First-principles data

r2SCAN+rVV10 run on single Ag adatom on the bare anatase TiO2(101) surface finished: shortest distance to an O atom at the most stable adsorption site = 2.18 Å, z_ad − z_top(clean) at the lowest-energy site = 1.08 Å, net atomic charge from Bader analysis at the most stable site = 0.70 e, absolute Hirshfeld spin moment of the adatom at its most stable site = 0.00 μ_B
HSE06+D3(BJ)//r2SCAN+rVV10 run on Ti_4 on clean AlN(10-10), lowest form found, unreacted with the surface (remark: the same calculation in r2SCAN+rVV10 missed its lab check; the intact adatom is only metastable; the program warned about an electronic state; the flat form isn't level) finished: energy released per atom when isolated adatoms aggregate into the cluster (positive if exothermic) = 0.34 eV